DFT results

compound & case & functional & remark & ¹H Fermi contact hyperfine coupling [MHz] & ¹H HFCC (smallest-magnitude principal component) [MHz] & principal value of A(¹H) with the second-largest magnitude [MHz] & principal hyperfine parameter A$_{ii}$ of ¹H (largest in magnitude) [MHz] \\
\hline
a-InZnO (In:Zn = 1:1) & H atom (neighbours Zn at 1.72 Å (which has 4 O), Zn at 1.78 Å (4 O), In at 2.43 Å (5 O); nearest O at 2.49 and 2.52 Å) at interstitial H (charge 0; as H on metal; nearest metals Zn at 1.7 Å, Zn at 1.8 Å, In at 2.4 Å, Zn at 3.2 Å and In at 3.3 Å) & HSE06 on r2SCAN geometries & a learned potential made the glass; the structure isn't a minimum in HSE06; this form is never the stable one in HSE06 & 615 & 614 & 615 & 616 \\